Computed values

rutile (titania), Mg on the Ti site, charge -1, spin 1/2, about Cs symmetry, nucleus: Ti with 6 O at 1.91 to 2.02 Å, 4.54 Å from the atom with the most spin, mean of 2 alike | DD-PBE0 on HSE06 geometries (remark: this charge is never the stable one) | isotropic ⁴⁷Ti hyperfine coupling a: -0.27 MHz | axial ⁴⁷Ti hyperfine coupling b (A∥ = a + 2b): -0.19 MHz | quadrupole coupling eQVzz/h of ⁴⁷Ti: -18.3 MHz | net spin on the atom (in its Voronoi cell): 0.000 electrons